First-principles data

* Co4Ni4N (Pmm2), (2,2) superlattice: PBEsol+DMFT largest lasting moment of a d shell in the paramagnet 1.470 μB, largest instantaneous moment of a d shell 1.838 μB, mass enhancement of the quasiparticles 2.675